{"formula": "hydroxylated monoclinic HfO2(-111) surface (2.3 terminal OH/nm², 2.3 bridging OH/nm²)", "case": "surface O atom (bonded to 3 Hf, and to Mo of the adsorbate; 1.2 Å below the adsorbate-free surface's top heavy atom) beside intact adsorbed Mo(NtBu)2(NMe2)2, adsorption density 0.57 nm⁻²", "xc": "r²SCAN+rVV10", "d_min(O–Hf) [Å]": 2.17, "longest O–Hf bond length [Å]": 2.25, "bond length between surface O and adsorbate Mo [Å]": 2.43}